Calculated properties

At the PBEsol level, Ag3Al2Sr in P6/mmm (uniaxial [0001] strain of -3%) shows an atomic volume of 20 Å^3/atom.
According to mBEEF, AgCu2Sn4 in R-3m has a D(E) averaged from about 0.2 eV below to about 0.2 eV above E_F of 0.385 states/eV per atom.